DFT results

| compound | symmetry | case | method | remark | formation energy [eV/atom] | experimental value |
|---|---|---|---|---|---|---|
| PtPdHgIn | Pmmm | - | vdW-DF-cx | doubtful: it includes the strain energy of another functional's geometry | -0.4 | - |
| TiNb₂Ga₃ | Cmmm | - | DFT-PBEsol | - | -0.4 | - |
| Al₅N₃As₂ | C2 | - | DFT-PBEsol | - | -0.8 | - |
| YWN₃ | P2₁/m | - | SCAN+rVV10 | - | -1.2 | - |
| La₄SbP₂S | P2/m | - | DFT (r2SCAN) | - | -1.9 | - |
| Rb₃CoH₆ | Fm3̄m | - | hybrid DFT (HSE06) | - | -0.2 | - |
| ordered AgAlSTe₀.₅Se₀.₅ | P1 | P1 order with 58% unlike pairs | DFT (r2SCAN) | - | -0.7 | - |
| Zr₄Mn₂Ir₄NiPtAl₄ | I4̄2m | - | hybrid DFT (HSE06) | doubtful: it includes the strain energy of another functional's geometry | -0.7 | - |
| SrTaNiAs₂ | I4̄m2 | - | hybrid DFT (HSE06) | doubtful: it includes the strain energy of another functional's geometry | -0.7 | - |
| copper aluminum selenide | R3m | - | DFT (r2SCAN) | - | -0.7 | - |
| tungsten mononitride | P6₃mc | started as wurtzite | MACE-MPA-0 (machine-learned potential) | - | -0.2 | WN (phase not stated): formation enthalpy = -24 kJ/mol |
| Cu₂HgGeSeTe₃ | Cm | - | hybrid DFT (HSE06) | doubtful: it includes the strain energy of another functional's geometry | -0.2 | - |